r²SCAN+rVV10 gives a free-standing (011) film of 8 cation layers cut from polar orthorhombic (Pca21) HfO2 (polar axis c, at +1.5% biaxial strain, with 1 × (OH⁻ added on the positive face and H⁺ added on the negative face) per 38 Å² cell) (remark: not checked against measurements) a Δd_1,2/d_bulk (cation layers counted from the positive-polarization face) of -23.0 %, a Δd_2,3/d_bulk (cation layers counted from the positive-polarization face) of 11.5 %, a Δd_3,4/d_bulk (cation layers counted from the positive-polarization face) of -3.6 %, a Δd_4,5/d_bulk (cation layers counted from the positive-polarization face) of 3.0 %, a Δd_5,6/d_bulk (cation layers counted from the positive-polarization face) of -2.9 % and a Δd_6,7/d_bulk (cation layers counted from the positive-polarization face) of 5.7 %.
DFT (r2SCAN) gives TiSi2 [Fddd] (C54 structure, axes b < a < c, in shear on (011) along [01-1], other stresses relaxed) (remark: past the first instability in r2SCAN) a minimum acoustic wave modulus ρv_min² (21% shear strain) of 29.7 GPa.
LAK on r²SCAN geometries predicts that an O atom (bonded to 1 In and 3 Zn; 3.27 Å from the defect) at an O vacancy (charge +2; the missing O was bonded to 3 In and 1 Zn; nearest metals Zn at 1.7 Å, In at 2.6 Å, In at 2.7 Å, In at 2.8 Å and Zn at 3.2 Å) in amorphous oxide of In and Zn in the atomic ratio 1:3 (remark: such values missed their lab check; a learned potential made the glass; includes a lasting rearrangement of the glass) has a NQCC C_Q for ¹⁷O of -2.34 MHz.
DFT (PBEsol) predicts that a 6-atom Al cluster on bare TiN(100) (lowest form found, unreacted with the surface) (remark: the same calculation in r2SCAN+rVV10 missed its lab check; a larger cell may hold a lower, longer shape) has a ΔE for detaching one adatom to infinite separation on the surface of 0.98 eV.